MgGeP2 (Pna2_1, No. 33) by DFT (PBEsol) => E_form -0.30 eV per atom
YMoN3 (Ama2, No. 40) by r²SCAN+rVV10 => E_form -1.13 eV per atom
CuTe2S (Cm, No. 8) by DFT (PBEsol) => E_form -0.02 eV per atom
W4Pt (R-3m) by PET-MAD-S 1.6 (machine-learned potential) => E_form 0.10 eV per atom